Relaxed structures from a DFT study of an N vacancy near the interface of pseudomorphic Al0.5Ga0.5N on GaN(0001)

They can include metastable forms and reference structures, such as a clean host or a free molecule. Learned potentials proposed many of the starting structures, and made any amorphous part.

A periodic cell (Al40Ga120N159, charge +1), relaxed in r2SCAN:
319
Lattice="12.7344 0 0 0 11.0283 0 0 0 25.6158" pbc="T T T"
N 0.001 1.839 0.728
N 3.181 1.836 0.683
N 6.368 1.839 0.728
N 9.548 1.837 0.682
N 1.589 4.594 0.686
N 4.776 4.596 0.732
N 7.956 4.594 0.683
N 11.144 4.596 0.729
N 3.185 7.353 0.736
N 6.364 7.351 0.686
N 9.552 7.353 0.728
N 12.732 7.351 0.686
N 1.593 10.11 0.731
N 4.773 10.107 0.686
N 7.96 10.111 0.727
N 11.14 10.108 0.682
Ga 1.595 0.923 1.344
Ga 4.77 0.918 1.332
Ga 7.964 0.923 1.344
Ga 11.135 0.917 1.332
Ga 0.001 3.677 1.345
Ga 3.178 3.67 1.331
Ga 6.374 3.677 1.345
Ga 9.545 3.672 1.332
Ga 1.582 6.428 1.319
Ga 4.784 6.434 1.332
Ga 7.956 6.429 1.332
Ga 11.144 6.435 1.345
Ga 3.188 9.197 1.332
Ga 6.365 9.189 1.331
Ga 9.555 9.194 1.344
Ga 12.725 9.189 1.331
N 1.593 0.917 3.304
N 4.771 0.914 3.297
N 7.959 0.921 3.303
N 11.14 0.919 3.296
N 0.003 3.678 3.305
N 3.18 3.672 3.296
N 6.366 3.678 3.305
N 9.547 3.676 3.296
N 1.589 6.432 3.31
N 4.774 6.434 3.318
N 7.954 6.432 3.298
N 11.145 6.434 3.305
N 3.184 9.188 3.318
N 6.365 9.189 3.295
N 9.551 9.191 3.303
N 12.73 9.189 3.295
Ga 3.181 7.35 3.848
Ga 3.183 1.834 3.931
Ga 6.366 1.836 3.927
Ga 9.55 1.84 3.932
Ga 12.731 1.836 3.927
Ga 1.593 4.584 3.93
Ga 4.772 4.583 3.926
Ga 7.96 4.594 3.932
Ga 11.139 4.593 3.928
Ga 6.375 7.359 3.93
Ga 9.549 7.353 3.928
Ga 12.725 7.359 3.93
Ga 1.579 10.111 3.926
Ga 4.785 10.112 3.93
Ga 7.96 10.112 3.927
Ga 11.139 10.113 3.931
N 0.007 1.836 5.888
N 3.183 1.835 5.889
N 6.357 1.837 5.888
N 9.55 1.839 5.889
N 1.606 4.611 5.888
N 4.76 4.611 5.886
N 7.954 4.595 5.889
N 11.145 4.594 5.888
N 0.019 7.355 5.888
N 6.346 7.354 5.889
N 9.549 7.352 5.888
N 1.598 10.087 5.886
N 4.766 10.088 5.888
N 7.954 10.109 5.887
N 11.144 10.11 5.889
Ga 1.595 0.917 6.529
Ga 4.77 0.917 6.529
Ga 7.957 0.921 6.526
Ga 11.141 0.921 6.526
Ga 3.183 3.669 6.531
Ga 6.367 3.676 6.528
Ga 9.55 3.675 6.526
Ga 12.731 3.676 6.528
Ga 1.593 6.434 6.53
Ga 4.774 6.432 6.532
Ga 7.959 6.428 6.528
Ga 11.141 6.427 6.528
Ga 3.182 9.185 6.531
Ga 6.372 9.193 6.531
Ga 9.549 9.193 6.526
Ga 12.727 9.193 6.531
N 1.592 0.913 8.48
N 4.772 0.913 8.478
N 7.956 0.919 8.48
N 11.142 0.919 8.478
N 0.002 3.676 8.479
N 3.182 3.671 8.478
N 6.362 3.676 8.479
N 9.55 3.677 8.478
N 1.601 6.438 8.469
N 4.764 6.437 8.472
N 7.955 6.433 8.477
N 11.144 6.432 8.479
N 3.182 9.176 8.471
N 6.367 9.189 8.478
N 9.549 9.19 8.48
N 12.732 9.19 8.478
Ga 3.183 1.833 9.122
Ga 6.365 1.835 9.121
Ga 9.55 1.839 9.118
Ga 12.732 1.835 9.121
Ga 1.594 4.588 9.118
Ga 4.771 4.587 9.121
Ga 7.959 4.594 9.119
Ga 11.14 4.593 9.121
Ga 3.181 7.349 9.139
Ga 6.371 7.356 9.118
Ga 9.548 7.352 9.12
Ga 12.73 7.356 9.118
Ga 1.583 10.106 9.121
Ga 4.781 10.108 9.119
Ga 7.959 10.11 9.122
Ga 11.139 10.112 9.12
N 3.184 1.838 11.069
N 6.362 1.835 11.073
N 9.551 1.838 11.069
N 12.732 1.835 11.073
N 1.593 4.597 11.065
N 4.771 4.595 11.071
N 7.959 4.595 11.068
N 11.139 4.592 11.074
N 3.18 7.349 11.08
N 9.547 7.349 11.073
N 0.003 7.35 11.065
N 6.365 7.351 11.066
N 1.59 10.104 11.071
N 4.774 10.107 11.066
N 7.954 10.106 11.075
N 11.144 10.109 11.069
Ga 1.591 0.918 11.708
Ga 4.772 0.916 11.719
Ga 7.959 0.919 11.708
Ga 11.139 0.917 11.718
Ga 0 3.675 11.707
Ga 3.18 3.674 11.719
Ga 6.367 3.675 11.707
Ga 9.547 3.673 11.718
Ga 1.587 6.429 11.723
Ga 4.777 6.431 11.713
Ga 7.956 6.43 11.718
Ga 11.142 6.432 11.707
Ga 3.183 9.191 11.713
Ga 6.364 9.187 11.719
Ga 9.551 9.189 11.708
Ga 12.731 9.187 11.718
N 1.622 0.935 13.657
N 4.743 0.899 13.68
N 7.989 0.936 13.657
N 11.111 0.9 13.68
N 0.031 3.693 13.656
N 3.151 3.657 13.68
N 6.397 3.693 13.656
N 9.518 3.657 13.68
N 1.559 6.413 13.682
N 4.806 6.45 13.659
N 7.926 6.414 13.68
N 11.174 6.45 13.656
N 3.214 9.207 13.659
N 6.334 9.17 13.68
N 9.581 9.207 13.657
N 12.703 9.17 13.68
Ga 0 1.837 14.279
Al 3.183 1.836 14.267
Ga 6.367 1.837 14.279
Al 9.55 1.837 14.266
Al 1.591 4.593 14.268
Ga 4.776 4.594 14.281
Al 7.958 4.594 14.266
Ga 11.143 4.595 14.279
Ga 3.184 7.351 14.282
Al 6.367 7.351 14.268
Ga 9.551 7.352 14.279
Al 12.733 7.351 14.268
Ga 1.591 10.109 14.281
Al 4.775 10.108 14.268
Ga 7.959 10.109 14.279
Al 11.142 10.108 14.266
N 3.15 1.818 16.16
N 9.517 1.818 16.16
N 0.029 1.854 16.235
N 6.395 1.854 16.235
N 1.558 4.575 16.161
N 4.804 4.611 16.236
N 7.925 4.575 16.16
N 11.171 4.611 16.235
N 6.333 7.332 16.161
N 12.7 7.332 16.161
N 3.212 7.368 16.237
N 9.579 7.368 16.235
N 1.62 10.125 16.236
N 4.741 10.089 16.161
N 7.987 10.125 16.235
N 11.109 10.089 16.16
Al 1.595 0.921 16.803
Ga 4.766 0.913 16.808
Al 7.962 0.92 16.802
Ga 11.133 0.913 16.807
Al 0.003 3.678 16.803
Ga 3.174 3.67 16.808
Al 6.371 3.678 16.803
Ga 9.542 3.67 16.807
Ga 1.582 6.427 16.808
Al 4.779 6.435 16.804
Ga 7.95 6.427 16.807
Al 11.146 6.435 16.803
Al 3.187 9.192 16.804
Ga 6.358 9.184 16.808
Al 9.554 9.192 16.802
Ga 12.725 9.184 16.808
N 1.626 0.938 18.697
N 7.993 0.938 18.696
N 0.034 3.696 18.697
N 6.401 3.696 18.697
N 4.809 6.452 18.697
N 11.177 6.452 18.696
N 3.217 9.209 18.698
N 9.585 9.21 18.696
N 4.742 0.899 18.767
N 11.11 0.899 18.766
N 3.151 3.656 18.767
N 9.518 3.657 18.766
N 1.559 6.414 18.767
N 7.926 6.414 18.766
N 6.334 9.171 18.767
N 12.701 9.171 18.767
Ga 0.006 1.841 19.335
Al 3.178 1.834 19.335
Ga 6.374 1.841 19.335
Al 9.545 1.835 19.334
Al 1.586 4.591 19.335
Ga 4.782 4.598 19.336
Al 7.954 4.591 19.335
Ga 11.149 4.598 19.335
Al 6.362 7.349 19.335
Al 12.729 7.349 19.335
Ga 3.19 7.356 19.337
Ga 9.557 7.356 19.335
Ga 1.598 10.113 19.336
Al 4.77 10.106 19.335
Ga 7.966 10.113 19.335
Al 11.137 10.106 19.334
N 3.147 1.817 21.229
N 9.514 1.817 21.227
N 1.556 4.574 21.23
N 7.923 4.574 21.228
N 6.331 7.331 21.23
N 12.698 7.331 21.23
N 4.739 10.088 21.23
N 11.106 10.088 21.228
N 0.031 1.856 21.299
N 6.397 1.856 21.299
N 4.806 4.613 21.3
N 11.173 4.613 21.299
N 3.214 7.37 21.301
N 9.581 7.37 21.299
N 1.622 10.127 21.3
N 7.989 10.127 21.298
Al 1.595 0.921 21.866
Ga 4.766 0.913 21.864
Al 7.963 0.921 21.865
Ga 11.133 0.913 21.863
Al 0.003 3.678 21.865
Ga 3.174 3.67 21.864
Al 6.371 3.678 21.865
Ga 9.541 3.67 21.863
Ga 1.582 6.427 21.864
Al 4.779 6.435 21.866
Ga 7.95 6.427 21.863
Al 11.146 6.435 21.865
Al 3.187 9.192 21.866
Ga 6.358 9.185 21.864
Al 9.554 9.192 21.865
Ga 12.724 9.185 21.864
N 1.627 0.939 23.764
N 4.741 0.898 23.827
N 7.994 0.94 23.762
N 11.107 0.899 23.825
N 0.035 3.697 23.764
N 3.149 3.656 23.828
N 6.402 3.697 23.764
N 9.516 3.656 23.826
N 1.557 6.413 23.83
N 7.924 6.413 23.827
N 4.81 6.454 23.766
N 11.178 6.454 23.764
N 3.219 9.21 23.766
N 6.332 9.17 23.828
N 9.586 9.211 23.762
N 12.699 9.17 23.828
Ga 0.003 1.84 24.387
Al 3.18 1.835 24.396
Ga 6.372 1.84 24.387
Al 9.547 1.837 24.395
Al 1.588 4.592 24.395
Ga 4.78 4.596 24.386
Al 7.956 4.593 24.396
Ga 11.146 4.597 24.387
Ga 3.188 7.354 24.385
Al 6.365 7.351 24.395
Ga 9.555 7.355 24.387
Al 12.729 7.351 24.395
Ga 1.595 10.112 24.386
Al 4.773 10.108 24.395
Ga 7.964 10.113 24.386
Al 11.138 10.108 24.395

A periodic cell (Al40Ga120N159, charge +2, net moment 1 μB), relaxed in r2SCAN:
319
Lattice="12.7344 0 0 0 11.0283 0 0 0 25.6158" pbc="T T T"
N 3.181 1.836 0.68
N 6.37 1.838 0.725
N 9.548 1.837 0.678
N 12.733 1.838 0.725
N 1.587 4.586 0.678
N 4.778 4.588 0.724
N 7.957 4.594 0.68
N 11.142 4.596 0.725
N 6.371 7.354 0.678
N 9.551 7.354 0.725
N 12.724 7.354 0.678
N 1.586 10.115 0.724
N 4.779 10.113 0.678
N 7.961 10.111 0.724
N 11.138 10.109 0.678
N 3.184 7.353 0.752
Ga 1.592 0.928 1.334
Ga 4.773 0.923 1.322
Ga 7.966 0.922 1.336
Ga 11.133 0.916 1.323
Ga 3.177 3.668 1.32
Ga 6.379 3.674 1.334
Ga 9.544 3.671 1.324
Ga 12.73 3.674 1.335
Ga 1.561 6.417 1.28
Ga 4.803 6.423 1.293
Ga 7.96 6.427 1.322
Ga 11.139 6.433 1.335
Ga 3.187 9.22 1.294
Ga 6.368 9.191 1.32
Ga 9.554 9.194 1.335
Ga 12.721 9.191 1.32
N 1.592 0.919 3.3
N 4.771 0.917 3.293
N 7.96 0.92 3.298
N 11.138 0.918 3.291
N 0 3.678 3.3
N 3.18 3.673 3.292
N 6.367 3.678 3.3
N 9.547 3.675 3.292
N 1.573 6.423 3.294
N 4.789 6.426 3.303
N 7.954 6.431 3.293
N 11.143 6.434 3.3
N 3.183 9.206 3.302
N 6.364 9.189 3.292
N 9.551 9.191 3.298
N 12.73 9.189 3.292
Ga 3.18 7.351 3.618
Ga 3.183 1.834 3.924
Ga 6.37 1.836 3.915
Ga 9.55 1.839 3.925
Ga 12.726 1.836 3.915
Ga 1.59 4.577 3.916
Ga 4.774 4.576 3.912
Ga 7.962 4.594 3.924
Ga 11.136 4.593 3.92
Ga 6.382 7.362 3.916
Ga 9.548 7.355 3.915
Ga 12.717 7.362 3.915
Ga 1.573 10.116 3.912
Ga 4.791 10.117 3.916
Ga 7.963 10.113 3.921
Ga 11.136 10.114 3.924
N 3.182 1.838 5.887
N 6.366 1.835 5.879
N 9.55 1.838 5.885
N 12.732 1.834 5.879
N 1.6 4.594 5.881
N 4.765 4.594 5.879
N 7.956 4.597 5.886
N 11.142 4.597 5.884
N 0.004 7.361 5.88
N 6.361 7.36 5.881
N 9.549 7.359 5.879
N 1.586 10.1 5.879
N 4.778 10.101 5.881
N 7.954 10.108 5.883
N 11.144 10.108 5.885
Ga 1.582 0.942 6.531
Ga 4.782 0.942 6.531
Ga 7.964 0.917 6.526
Ga 11.134 0.917 6.526
Ga 3.183 3.666 6.539
Ga 6.388 3.658 6.53
Ga 9.55 3.671 6.526
Ga 12.71 3.658 6.529
Ga 7.983 6.426 6.529
Ga 11.116 6.425 6.529
Ga 6.379 9.198 6.538
Ga 9.549 9.196 6.527
Ga 12.72 9.198 6.538
Ga 1.442 6.348 6.588
Ga 4.924 6.346 6.589
Ga 3.181 9.361 6.589
N 1.59 0.915 8.478
N 4.774 0.915 8.476
N 7.957 0.92 8.478
N 11.141 0.92 8.476
N 0 3.677 8.477
N 3.182 3.672 8.48
N 6.363 3.677 8.477
N 9.549 3.678 8.476
N 1.592 6.433 8.482
N 4.772 6.432 8.485
N 7.955 6.434 8.475
N 11.143 6.434 8.477
N 3.182 9.188 8.485
N 6.367 9.191 8.48
N 9.549 9.19 8.479
N 12.731 9.191 8.48
Ga 3.183 1.831 9.13
Ga 6.37 1.835 9.129
Ga 9.55 1.841 9.123
Ga 12.726 1.835 9.129
Ga 1.592 4.573 9.139
Ga 4.772 4.572 9.143
Ga 7.961 4.594 9.126
Ga 11.137 4.593 9.128
Ga 3.181 7.35 9.133
Ga 6.385 7.365 9.139
Ga 9.548 7.355 9.128
Ga 12.716 7.365 9.139
Ga 1.569 10.116 9.143
Ga 4.795 10.117 9.14
Ga 7.964 10.114 9.129
Ga 11.135 10.115 9.126
N 3.184 1.838 11.071
N 6.362 1.836 11.075
N 9.551 1.839 11.069
N 12.731 1.836 11.075
N 1.593 4.597 11.073
N 4.771 4.594 11.079
N 7.959 4.596 11.069
N 11.139 4.594 11.075
N 0.002 7.353 11.073
N 3.18 7.35 11.068
N 6.366 7.353 11.073
N 9.547 7.35 11.075
N 1.588 10.106 11.079
N 4.775 10.109 11.073
N 7.954 10.107 11.076
N 11.143 10.11 11.07
Ga 1.591 0.922 11.719
Ga 4.772 0.92 11.73
Ga 7.96 0.92 11.715
Ga 11.137 0.918 11.726
Ga 3.18 3.672 11.732
Ga 6.37 3.675 11.718
Ga 9.547 3.673 11.725
Ga 12.73 3.675 11.718
Ga 1.588 6.431 11.73
Ga 4.776 6.433 11.72
Ga 7.958 6.429 11.728
Ga 11.139 6.431 11.717
Ga 3.183 9.191 11.72
Ga 6.367 9.19 11.731
Ga 9.55 9.191 11.716
Ga 12.727 9.19 11.731
N 1.622 0.937 13.661
N 4.742 0.9 13.684
N 7.989 0.937 13.659
N 11.11 0.901 13.682
N 0.03 3.694 13.66
N 3.151 3.658 13.685
N 6.397 3.694 13.66
N 9.518 3.658 13.682
N 1.56 6.415 13.683
N 7.926 6.415 13.683
N 4.804 6.452 13.66
N 11.173 6.451 13.66
N 3.214 9.207 13.66
N 6.334 9.172 13.684
N 9.581 9.208 13.659
N 12.702 9.172 13.684
Ga -0.001 1.839 14.287
Al 3.182 1.837 14.275
Ga 6.368 1.838 14.287
Al 9.549 1.838 14.272
Al 1.59 4.595 14.275
Ga 4.776 4.596 14.288
Al 7.958 4.595 14.273
Ga 11.142 4.596 14.286
Ga 3.184 7.353 14.29
Al 6.366 7.352 14.275
Ga 9.551 7.353 14.286
Al 12.732 7.352 14.274
Ga 1.591 10.11 14.288
Al 4.774 10.109 14.275
Ga 7.96 10.111 14.286
Al 11.14 10.11 14.273
N 3.149 1.819 16.165
N 9.516 1.819 16.162
N 0.028 1.855 16.238
N 6.395 1.855 16.238
N 1.558 4.576 16.164
N 4.803 4.612 16.239
N 7.924 4.576 16.163
N 11.171 4.612 16.238
N 6.332 7.333 16.164
N 12.7 7.333 16.164
N 3.212 7.369 16.24
N 9.579 7.369 16.238
N 1.62 10.126 16.239
N 4.74 10.089 16.164
N 7.987 10.126 16.238
N 11.108 10.09 16.163
Al 1.595 0.922 16.808
Ga 4.766 0.914 16.812
Al 7.962 0.922 16.806
Ga 11.133 0.914 16.811
Al 0.003 3.679 16.807
Ga 3.174 3.671 16.813
Al 6.37 3.679 16.807
Ga 9.541 3.671 16.811
Ga 1.582 6.428 16.814
Al 4.779 6.436 16.809
Ga 7.949 6.428 16.812
Al 11.146 6.436 16.807
Al 3.187 9.193 16.809
Ga 6.358 9.185 16.813
Al 9.554 9.193 16.806
Ga 12.725 9.185 16.812
N 1.625 0.939 18.7
N 7.992 0.939 18.698
N 0.034 3.696 18.699
N 6.4 3.696 18.699
N 4.808 6.453 18.701
N 11.176 6.454 18.699
N 3.217 9.21 18.701
N 9.584 9.21 18.698
N 4.742 0.9 18.77
N 11.109 0.9 18.768
N 3.15 3.658 18.77
N 9.517 3.658 18.767
N 1.559 6.415 18.771
N 7.925 6.415 18.769
N 6.333 9.171 18.77
N 12.701 9.171 18.77
Ga 0.005 1.842 19.336
Al 3.178 1.835 19.336
Ga 6.374 1.842 19.335
Al 9.545 1.835 19.335
Al 1.586 4.592 19.337
Ga 4.782 4.599 19.338
Al 7.953 4.592 19.335
Ga 11.148 4.599 19.335
Al 6.361 7.349 19.337
Al 12.728 7.349 19.337
Ga 3.19 7.356 19.339
Ga 9.557 7.357 19.335
Ga 1.598 10.113 19.337
Al 4.769 10.106 19.337
Ga 7.965 10.114 19.335
Al 11.136 10.107 19.335
N 3.147 1.818 21.23
N 9.514 1.818 21.228
N 1.555 4.575 21.232
N 7.923 4.574 21.229
N 6.33 7.331 21.232
N 12.698 7.331 21.232
N 4.738 10.088 21.232
N 11.106 10.089 21.229
N 0.03 1.856 21.299
N 6.397 1.856 21.299
N 4.805 4.614 21.303
N 11.172 4.613 21.299
N 3.213 7.37 21.305
N 9.581 7.37 21.299
N 1.622 10.127 21.303
N 7.989 10.127 21.299
Al 1.594 0.923 21.861
Ga 4.766 0.915 21.859
Al 7.963 0.922 21.861
Ga 11.132 0.914 21.859
Al 0.001 3.678 21.861
Ga 3.174 3.67 21.858
Al 6.372 3.678 21.861
Ga 9.541 3.67 21.859
Ga 1.582 6.428 21.862
Al 4.779 6.436 21.865
Ga 7.95 6.427 21.859
Al 11.144 6.435 21.861
Al 3.186 9.193 21.865
Ga 6.359 9.186 21.858
Al 9.554 9.193 21.861
Ga 12.723 9.186 21.858
N 1.626 0.941 23.762
N 4.741 0.9 23.825
N 7.994 0.94 23.761
N 11.107 0.899 23.824
N 0.033 3.696 23.761
N 3.148 3.655 23.826
N 6.403 3.696 23.762
N 9.515 3.656 23.824
N 1.557 6.413 23.834
N 7.925 6.413 23.824
N 4.809 6.454 23.77
N 11.176 6.453 23.761
N 3.218 9.21 23.77
N 6.333 9.171 23.825
N 9.585 9.211 23.761
N 12.697 9.171 23.825
Ga 0 1.84 24.378
Al 3.18 1.835 24.388
Ga 6.373 1.84 24.379
Al 9.547 1.837 24.389
Al 1.586 4.588 24.383
Ga 4.78 4.591 24.373
Al 7.957 4.593 24.389
Ga 11.144 4.597 24.379
Ga 3.187 7.354 24.378
Al 6.37 7.353 24.383
Ga 9.554 7.356 24.378
Al 12.725 7.353 24.383
Ga 1.589 10.116 24.372
Al 4.777 10.111 24.383
Ga 7.965 10.114 24.378
Al 11.136 10.109 24.388

A periodic cell (Al40Ga120N159, charge +3), relaxed in r2SCAN:
319
Lattice="12.7344 0 0 0 11.0283 0 0 0 25.6158" pbc="T T T"
N 3.18 1.835 0.678
N 6.373 1.837 0.722
N 9.548 1.837 0.675
N 12.73 1.838 0.722
N 1.585 4.576 0.672
N 4.779 4.579 0.718
N 7.957 4.595 0.677
N 11.141 4.597 0.722
N 6.38 7.357 0.671
N 9.551 7.356 0.721
N 12.715 7.357 0.671
N 1.579 10.121 0.717
N 4.786 10.119 0.672
N 7.962 10.111 0.721
N 11.137 10.109 0.675
N 3.184 7.353 0.792
Ga 1.536 6.402 1.249
Ga 1.589 0.933 1.325
Ga 4.776 0.928 1.313
Ga 7.968 0.921 1.327
Ga 11.13 0.915 1.314
Ga 3.177 3.665 1.31
Ga 6.384 3.671 1.325
Ga 9.544 3.67 1.315
Ga 12.724 3.67 1.325
Ga 4.828 6.408 1.264
Ga 7.965 6.426 1.312
Ga 11.133 6.432 1.325
Ga 3.187 9.25 1.264
Ga 6.372 9.193 1.311
Ga 9.554 9.195 1.327
Ga 12.717 9.193 1.311
N 1.592 0.922 3.297
N 4.771 0.919 3.29
N 7.962 0.918 3.293
N 11.137 0.916 3.286
N 3.18 3.675 3.291
N 6.37 3.677 3.296
N 9.547 3.674 3.288
N 12.732 3.677 3.296
N 1.563 6.417 3.282
N 4.798 6.42 3.292
N 7.955 6.431 3.288
N 11.142 6.433 3.295
N 3.183 9.218 3.292
N 6.364 9.189 3.29
N 9.551 9.193 3.294
N 12.731 9.189 3.289
Ga 3.179 7.35 3.397
Ga 3.183 1.835 3.915
Ga 6.375 1.834 3.9
Ga 9.55 1.838 3.917
Ga 12.722 1.834 3.9
Ga 1.588 4.575 3.9
Ga 4.776 4.574 3.896
Ga 7.964 4.594 3.914
Ga 11.134 4.593 3.91
Ga 6.384 7.362 3.9
Ga 9.548 7.357 3.9
Ga 12.715 7.362 3.899
Ga 1.572 10.118 3.896
Ga 4.792 10.119 3.9
Ga 7.964 10.113 3.914
Ga 11.134 10.114 3.918
N 3.182 1.84 5.886
N 6.379 1.83 5.869
N 9.55 1.837 5.88
N 12.719 1.83 5.869
N 1.596 4.58 5.873
N 4.769 4.578 5.872
N 7.959 4.6 5.882
N 11.14 4.6 5.88
N 6.372 7.366 5.873
N 9.549 7.368 5.868
N 12.728 7.366 5.872
N 1.576 10.11 5.872
N 4.788 10.111 5.874
N 7.954 10.105 5.88
N 11.145 10.105 5.882
Ga 7.972 0.91 6.525
Ga 11.126 0.911 6.526
Ga 1.565 0.969 6.529
Ga 4.799 0.969 6.53
Ga 6.41 3.633 6.528
Ga 12.687 3.634 6.528
Ga 3.183 3.664 6.547
Ga 9.549 3.666 6.525
Ga 8.011 6.427 6.527
Ga 11.088 6.427 6.527
Ga 6.386 9.202 6.547
Ga 9.549 9.201 6.527
Ga 12.714 9.202 6.546
Ga 1.262 6.243 6.649
Ga 5.103 6.242 6.649
Ga 3.181 9.569 6.65
N 1.589 0.915 8.475
N 4.775 0.915 8.473
N 7.957 0.92 8.476
N 11.14 0.92 8.474
N 0 3.677 8.473
N 3.182 3.671 8.483
N 6.363 3.677 8.473
N 9.549 3.679 8.473
N 1.586 6.429 8.483
N 4.779 6.428 8.485
N 7.955 6.435 8.471
N 11.143 6.435 8.473
N 3.182 9.196 8.486
N 6.368 9.191 8.483
N 9.549 9.19 8.477
N 12.731 9.191 8.483
Ga 3.183 1.827 9.138
Ga 6.374 1.834 9.136
Ga 9.55 1.841 9.127
Ga 12.722 1.834 9.136
Ga 7.964 4.594 9.131
Ga 11.134 4.593 9.134
Ga 3.181 7.35 9.124
Ga 9.548 7.358 9.136
Ga 7.968 10.117 9.135
Ga 11.13 10.118 9.133
Ga 1.593 4.559 9.159
Ga 4.771 4.557 9.162
Ga 6.397 7.374 9.159
Ga 12.703 7.373 9.159
Ga 1.554 10.121 9.162
Ga 4.81 10.123 9.159
N 3.184 1.838 11.073
N 6.362 1.837 11.076
N 9.551 1.839 11.069
N 12.731 1.837 11.076
N 1.593 4.595 11.08
N 4.771 4.593 11.085
N 7.958 4.597 11.069
N 11.139 4.594 11.075
N 9.547 7.35 11.076
N 0.001 7.353 11.08
N 3.18 7.35 11.054
N 6.367 7.354 11.079
N 1.587 10.107 11.086
N 4.776 10.11 11.08
N 7.955 10.107 11.077
N 11.143 10.11 11.072
Ga 1.59 0.924 11.73
Ga 4.773 0.922 11.741
Ga 7.961 0.92 11.722
Ga 11.136 0.918 11.733
Ga 3.18 3.67 11.744
Ga 6.373 3.674 11.727
Ga 9.547 3.673 11.731
Ga 12.727 3.674 11.728
Ga 1.589 6.432 11.737
Ga 4.775 6.434 11.726
Ga 7.96 6.428 11.738
Ga 11.137 6.43 11.727
Ga 3.183 9.19 11.727
Ga 6.37 9.192 11.744
Ga 9.55 9.191 11.724
Ga 12.724 9.192 11.743
N 1.622 0.937 13.665
N 4.742 0.9 13.688
N 7.989 0.938 13.661
N 11.11 0.901 13.684
N 0.03 3.695 13.664
N 3.151 3.657 13.689
N 6.397 3.695 13.664
N 9.518 3.659 13.683
N 1.561 6.416 13.683
N 7.926 6.415 13.686
N 4.803 6.452 13.66
N 11.173 6.451 13.663
N 3.214 9.206 13.661
N 6.335 9.172 13.689
N 9.581 9.208 13.662
N 12.702 9.172 13.689
Al 3.182 1.837 14.284
Ga 6.369 1.838 14.295
Al 9.549 1.838 14.277
Ga 12.733 1.839 14.295
Al 1.59 4.595 14.282
Ga 4.776 4.596 14.296
Al 7.959 4.595 14.28
Ga 11.141 4.595 14.294
Ga 3.184 7.353 14.298
Al 6.366 7.352 14.281
Ga 9.551 7.354 14.294
Al 12.733 7.352 14.281
Ga 1.592 10.11 14.296
Al 4.774 10.109 14.282
Ga 7.961 10.111 14.294
Al 11.14 10.11 14.28
N 3.149 1.819 16.17
N 9.516 1.819 16.165
N 0.029 1.855 16.242
N 6.395 1.855 16.242
N 1.558 4.577 16.168
N 4.803 4.613 16.243
N 7.924 4.576 16.167
N 11.171 4.612 16.242
N 6.332 7.332 16.168
N 12.701 7.332 16.168
N 3.212 7.369 16.244
N 9.579 7.369 16.242
N 1.621 10.126 16.243
N 4.74 10.089 16.168
N 7.987 10.126 16.242
N 11.109 10.09 16.167
Al 1.595 0.921 16.813
Ga 4.766 0.913 16.818
Al 7.963 0.922 16.811
Ga 11.132 0.914 16.816
Al 0.003 3.679 16.812
Ga 3.174 3.672 16.819
Al 6.37 3.679 16.812
Ga 9.541 3.671 16.815
Ga 1.582 6.428 16.82
Al 4.779 6.436 16.815
Ga 7.949 6.428 16.817
Al 11.146 6.436 16.812
Al 3.187 9.193 16.815
Ga 6.357 9.185 16.818
Al 9.554 9.193 16.811
Ga 12.725 9.185 16.818
N 1.625 0.938 18.704
N 7.992 0.939 18.701
N 0.034 3.697 18.703
N 6.399 3.697 18.703
N 4.808 6.454 18.706
N 11.177 6.454 18.703
N 3.217 9.209 18.706
N 9.584 9.21 18.701
N 4.742 0.899 18.773
N 11.109 0.901 18.77
N 3.15 3.658 18.775
N 9.517 3.658 18.77
N 1.559 6.415 18.776
N 7.925 6.415 18.772
N 6.333 9.171 18.774
N 12.702 9.171 18.774
Ga 0.005 1.842 19.337
Al 3.178 1.835 19.337
Ga 6.374 1.842 19.337
Al 9.545 1.836 19.336
Al 1.586 4.593 19.34
Ga 4.782 4.6 19.34
Al 7.954 4.592 19.336
Ga 11.148 4.599 19.336
Al 6.361 7.349 19.34
Al 12.729 7.349 19.34
Ga 3.19 7.356 19.343
Ga 9.557 7.357 19.336
Ga 1.598 10.113 19.34
Al 4.769 10.106 19.34
Ga 7.966 10.114 19.336
Al 11.136 10.107 19.336
N 3.147 1.818 21.231
N 9.514 1.817 21.23
N 1.555 4.576 21.237
N 7.923 4.574 21.23
N 6.329 7.331 21.237
N 12.699 7.331 21.236
N 4.737 10.088 21.237
N 11.105 10.089 21.23
N 0.029 1.856 21.3
N 6.397 1.856 21.3
N 4.806 4.614 21.307
N 11.171 4.613 21.3
N 3.213 7.37 21.312
N 9.581 7.37 21.3
N 1.623 10.127 21.307
N 7.989 10.127 21.3
Al 1.593 0.923 21.858
Ga 4.767 0.916 21.855
Al 7.963 0.921 21.859
Ga 11.132 0.914 21.856
Al 0 3.677 21.858
Ga 3.174 3.669 21.855
Al 6.373 3.677 21.858
Ga 9.541 3.67 21.856
Ga 1.582 6.428 21.862
Al 4.778 6.436 21.866
Ga 7.952 6.427 21.855
Al 11.143 6.434 21.858
Al 3.186 9.192 21.867
Ga 6.36 9.187 21.855
Al 9.553 9.193 21.858
Ga 12.722 9.187 21.854
N 1.625 0.943 23.761
N 4.741 0.902 23.824
N 7.995 0.94 23.76
N 11.106 0.899 23.823
N 0.031 3.696 23.76
N 3.148 3.653 23.824
N 6.405 3.695 23.76
N 9.515 3.656 23.824
N 1.558 6.414 23.844
N 7.926 6.412 23.823
N 4.808 6.455 23.78
N 11.175 6.452 23.759
N 3.218 9.209 23.78
N 6.335 9.172 23.823
N 9.585 9.21 23.76
N 12.696 9.172 23.823
Al 3.18 1.834 24.381
Ga 6.375 1.839 24.371
Al 9.547 1.837 24.383
Ga 12.733 1.84 24.371
Al 1.586 4.582 24.374
Ga 4.781 4.585 24.361
Al 7.958 4.593 24.382
Ga 11.143 4.597 24.371
Ga 3.187 7.354 24.377
Al 6.375 7.355 24.373
Ga 9.554 7.356 24.37
Al 12.72 7.355 24.374
Ga 1.584 10.119 24.361
Al 4.782 10.114 24.373
Ga 7.966 10.114 24.371
Al 11.135 10.11 24.382
